Calculated properties

| formula | case | method | remark | result |
|---|---|---|---|---|
| formation of OH* and H* from H2O* on the Ru(10-15) slab with EtCp preadsorbed at a surface density of 1.8 nm⁻² | 1.69 nm² surface supercell | RPBE//rev-vdW-DF2 | - | activation barrier relative to the adsorbed reactant 0.64 eV; reverse activation energy relative to the separately adsorbed products 1.46 eV |
| the reaction HCOOH* → HCOO* + H* on Mo(321) precovered with 2.4 (Cp) per nm² | 1.67 nm² cell | optB88-vdW//rev-vdW-DF2 | the same calculation in rev-vdW-DF2 missed its lab check on clean surfaces' barriers; the layer has a lower arrangement that the search missed | activation barrier relative to the adsorbed reactant 0.34 eV; reverse activation energy relative to the separately adsorbed products 1.66 eV |
| reaction step c-C5H5* → CHCHCHCHCH* over Rh(100) | - | RPBE//rev-vdW-DF2 | - | activation barrier relative to the adsorbed reactant 1.07 eV |
| the reaction AlClI3* → AlClI2* + I* on Al/Cu-terminated θ-CuAl2(101) | - | optB88-vdW//rev-vdW-DF2 | the same calculation in rev-vdW-DF2 missed its lab check | activation barrier relative to the adsorbed reactant 0.34 eV |